Computed values

formula  space group  method  remark  result
CO2  Pbcn  PBEsol+D3(BJ)  doubtful  orientationally averaged effective hole mass (harmonic average) 3.650 m₀
Pb2ScO3F  P4/nmm  HSE06  doubtful: two programs disagree under PBEsol  unit-cell edge length c 13.09 angstrom; average first-shell bond length around the Pb site 2.544 angstrom